Computed values

* MgNb2O6 [P4_2/mnm]: LDA (remark: doubtful: it includes the strain energy of another functional's geometry) total energy with respect to the P-421m-ordered phase -12.38 meV atom⁻¹